Computed values

At the HSE06 + SOC level, Sb substituting for Si on the film side of the a-Ti0.50(Si,Ge)0.50/Si0.5Ge0.5 contact (site 6, coordinated to 4 Ti, 1 Ge and 1 Si, sample 12) shows a ΔE_seg (bulk reference) of -0.786 eV and an n-SBH change of -0.0196 eV.

According to r²SCAN (VASP, relaxed), the B_Ge defect (layer 1, site 5, nearest neighbors 4 Ti + 2 Ge) in wide sample 9 of the a-Ti0.50(Si,Ge)0.50/Si0.5Ge0.5 contact has a ΔE_seg (bulk reference) of 0.494 eV, an n-SBH change of 0.0921 eV and a V_doped − V_undoped of -9.40 Å^3.

According to PET-MAD (a learned potential, unrelaxed), a-Ti0.50Si0.50/Si contact sample #6 with Si-site As in the film (site #10, neighbors 4 × Ti, 4 × Si) has a ΔE_seg (bulk reference) of 0.113 eV.

At the r²SCAN (VASP, relaxed) level, S_Si at the a-Ti0.50Si0.50/Si contact (plane 2, site 1, 4 Si neighbours, sample 14) shows a ΔE_seg (bulk reference) of -1.77 eV, an n-SBH change of 0.00315 eV and a V_doped − V_undoped of -10.4 Å^3.

At the r²SCAN (VASP, relaxed) level, the Sb_Si defect coordinated to 3 Ti and 3 Si at site 1 in plane 1 of Si/a-Ti0.50Si0.50 junction sample 7 shows a ΔE_seg (bulk reference) of -1.38 eV, an n-SBH change of -0.123 eV and a V_doped − V_undoped of 10.7 Å^3.

At the HSE06 + SOC level, B substituting for Si in plane 5 (site 8, 4 Si neighbors) at the a-Ti0.50Si0.50/Si interface, wide sample 1 shows a ΔE_seg (bulk reference) of -0.922 eV and an n-SBH change of 0.491 eV.

At the HSE06 + SOC level, the As_Si defect coordinated to 2 Ge and 2 Si at site 2 in plane 4 of Si0.5Ge0.5/a-Ti0.62(Si,Ge)0.38 junction sample 1 shows a ΔE_seg (bulk reference) of -0.753 eV and an n-SBH change of -0.762 eV.

At the PET-MAD (a learned potential, unrelaxed) level, Si0.5Ge0.5 contacted by amorphous Ti0.33(Si,Ge)0.67 (sample 4) with Ga in place of Ge at site 2 of plane 2 (neighboring atoms: 1 Ge, 3 Si) shows a ΔE_seg (bulk reference) of -0.0991 eV.